harmonic transition-state theory on rev-vdW-DF2 predicts that the reaction Mo(C6H6)(CO)3* → Mo(cyclo[CCHCHCHCHCH])(CO)3* + H* on Mo(110) precovered with 11.4 O per nm² (surface cell area 1.75 nm²) (remark: this method missed its lab check on clean surfaces' barriers; the layer has a lower arrangement that the search missed; the layer rearranges into a higher form than its reference, and a lower one may exist) has a log10(k_rev/s⁻¹) at 300 °C, per site at unit coverages of 0.8 and a log10(sr) at 300 °C, with sr the reactive sticking coefficient without blocking by the layer of -5.8.